| Formula | Symmetry | Case | Theory | Result | experimental value |
|---|---|---|---|---|---|
| In2SeS | P-6m2 | +0.75% biaxial strain in the (0001) plane | PBE+D3(BJ) | lattice constant a 3.986 Å; lattice parameter c 16.39 Å; mass density 5.017 g/cc; mean NN distance 2.604 Å; d_min(S–first shell) 2.560 Å; longest S–X distance (X = first-shell neighbor) 2.560 Å | - |
| TiO2 | Pnma | - | PBEsol | lattice constant a 5.909 Å; b-axis length 3.719 Å; lattice parameter c 9.033 Å; mass density 2.672 g/cc; mean NN distance 1.825 Å; d_min(Ti–first shell) 1.771 Å | TiO2 (rutile, P42/mnm): density 4.2 g/cm³ |
| hexagonal FeRe3Hf9Sb | P6_3/mmc, hexagonal | - | PBE | lattice constant a 8.696 Å; lattice parameter c 8.622 Å | - |
| TaNbO5 | I4mm | - | PBE | lattice constant a 5.281 Å; lattice parameter c 9.636 Å; mass density 4.373 g/cc; mean NN distance 1.917 Å | - |
| hexagonal MoVN2 | P-6m2, hexagonal | -1% biaxial strain parallel to (0001) | PBEsol | lattice constant a 2.752 Å; lattice parameter c 10.97 Å; mass density 8.072 g/cc; mean NN distance 2.081 Å; d_min(N–first shell) 2.040 Å; longest N–X distance (X = first-shell neighbor) 2.157 Å | - |
| rhombohedral ordered Ga0.5Al0.5Sb0.75As0.25 | R3m, rhombohedral | -0.5% biaxial strain parallel to (11-20) | PBE | lattice constant a 4.322 Å; lattice parameter c 41.80 Å; mass density 4.649 g/cc; mean NN distance 2.606 Å; d_min(Ga–first shell) 2.492 Å; longest Ga–X distance (X = first-shell neighbor) 2.670 Å | - |
| rhombohedral Ga5InP6 | R3, rhombohedral | - | PBEsol | lattice constant a 6.726 Å; lattice parameter c 19.19 Å; mass density 4.301 g/cc; mean NN distance 2.367 Å | - |
| orthorhombic Mn2MgSe3 | Cmcm, orthorhombic | +3% biaxial strain parallel to (001) | PBE | lattice constant a 3.936 Å; b-axis length 20.48 Å; lattice parameter c 6.172 Å; mass density 4.956 g/cc; mean NN distance 2.733 Å; d_min(Se–first shell) 2.719 Å | - |
| ReMoS4 | - | nanosheet | PBEsol | lattice constant a 3.084 Å; b-axis length 5.459 Å; mean NN distance 2.377 Å; vertical distance between the top and bottom atoms 3.293 Å; d_min(Re–first shell) 2.361 Å; longest Re–X distance (X = first-shell neighbor) 2.394 Å | - |
| orthorhombic BiSnInAg9 | Amm2, orthorhombic | uniaxial strain ∥ [100]: -0.75% | PBEsol | lattice constant a 4.149 Å; b-axis length 5.999 Å; lattice parameter c 17.85 Å; mass density 10.56 g/cc; mean NN distance 2.908 Å; d_min(Ag–first shell) 2.881 Å | - |
| orthorhombic NiPtSi2 | Pmn2_1, orthorhombic | -1.6% biaxial strain parallel to (100) | PBE | lattice constant a 3.587 Å; b-axis length 5.316 Å; lattice parameter c 5.742 Å; mass density 9.400 g/cc; mean NN distance 2.358 Å; d_min(Ni–first shell) 2.366 Å | - |
| SnHf3O8 | P3m1 | +1% biaxial strain in the (0001) plane | LDA | lattice constant a 6.334 Å; lattice parameter c 10.09 Å; mass density 3.707 g/cc; mean NN distance 1.920 Å; d_min(Sn–first shell) 1.921 Å; longest Sn–X distance (X = first-shell neighbor) 1.925 Å | - |